First-principles data

tetragonal LaY₂AlN in P4/mmm / PBEsol / density: 5.246 g/cm³ / mean distance to the nearest neighbour: 2.601 Å / lattice constant a: 4.762 Å / lattice constant c: 4.992 Å / mean distance from La to its 2 nearest neighbours: 2.496 Å / mean distance from Y to its 2 nearest neighbours: 2.381 Å